Simulation summary

- (110) RuMoGe surface (F-43m): DFT (r2SCAN) surface formation energy 2.44 J/m2
- TcC (Pm-3m): DFT (r2SCAN) computed VBM–CBM gap 0.00 eV